First-principles data

We ran r²SCAN+rVV10 on Rb3Sc2Te6Y (space group C2/m, monoclinic) and found that its volume is 34.7 Å³ per atom.